First-principles data

Calculations on Fe on a lattice site (Fe_{Si}) in Si (net spin 3 μB at charge +1 and 4 μB at charge 0) with HISS (remark: a lower electronic state was found; the spin is unsure; such values missed their lab check) yield a ΔE_rel at q = +1, initial geometry q = 0 of 0.08 eV, a SHR in charge state +1, from the geometry of charge state 0 of 3.6, a ħω_eff, charge state q = +1, along the +1/0 configuration coordinate of 22 meV, a ΔE_rel at q = 0, initial geometry q = +1 of 0.09 eV, a SHR in charge state 0, from the geometry of charge state +1 of 3.9 and a ħω_eff, charge state q = 0, along the +1/0 configuration coordinate of 23 meV.

Calculations on an O vacancy adjacent to a S-on-O substitution (V_{O}–S_{O}) in α-quartz SiO₂ (space group P3₂21, trigonal) (net spin 1 μB at charge -1 and 0 μB at charge -2, in a metastable form at charge -1) with DD-r²SCAN (remark: the same atoms are lower as another defect; it has rearranged away from the named sites; such values missed their lab check) yield a ΔE_rel at q = -1, initial geometry q = -2 of 3.40 eV and a ΔE_rel at q = -2, initial geometry q = -1 of 2.30 eV.

With r2SCAN, we obtain for a Zr vacancy (V_{Zr}) in HfZrO₄ (space group Pc, monoclinic) (net spin 0 μB at charge -2 and 1 μB at charge -3, in a metastable form at charge -2) (remark: a lower electronic state was found; one charge is never the lowest (negative U); such values missed their lab check) a ΔE_rel at q = -2, initial geometry q = -3 of 1.22 eV, a SHR in charge state -2, from the geometry of charge state -3 of 22, a ħω_eff, charge state q = -2, along the -2/-3 configuration coordinate of 49 meV and a ħω_eff, charge state q = -3, along the -2/-3 configuration coordinate of 30 meV.

With HSE06, we obtain for a F interstitial adjacent to a Ge vacancy (Fᵢ–V_{Ge}) in zinc-blende SiGe (an ordered alloy, net spin 0 μB at charge +1 and 1 μB at charge 0) (remark: the same atoms are lower as another defect; one charge is never the lowest (negative U); such values missed their lab check) a ΔE_rel at q = +1, initial geometry q = 0 of 0.16 eV, a SHR in charge state +1, from the geometry of charge state 0 of 10, a ħω_eff, charge state q = +1, along the +1/0 configuration coordinate of 16 meV, a ΔE_rel at q = 0, initial geometry q = +1 of 0.17 eV, a SHR in charge state 0, from the geometry of charge state +1 of 11 and a ħω_eff, charge state q = 0, along the +1/0 configuration coordinate of 16 meV.